## amorphous SiO2 with 4.1 OH/nm², band of the symmetric C-H stretch of CH3 bonded to C (one mode per cell) at the reacting site after the step O-H* + Si(nPr)Cl3 → O-Si(nPr)Cl2* + HCl, 1.5 nm² cell
r²SCAN+rVV10 results
remark: one small patch, and a learned potential made the glass; the product may have lower forms
average interatomic distance in the bonds that stretch: 1.093 Å
bond-parallel Cartesian force constant k∥ between the two bonded atoms: 29.8 eV/Å²

## otherwise H-terminated Si(001)-2×1, band of the antisymmetric Sn-H stretch of SnH3 bonded to Ge (2 modes per cell) at the reacting site after the step SnH4(g) → SnH3* + H* (at the two atoms of one dimer (bare Ge and bare Ge)), 2.4 nm² cell
PBEsol results
remark: the product may have lower forms
average interatomic distance in the bonds that stretch: 1.716 Å